compound & symmetry & method & heat of formation [eV/atom] \\
\hline
Ti4GaGe & Pmma, No. 51 & r²SCAN & -0.54 \\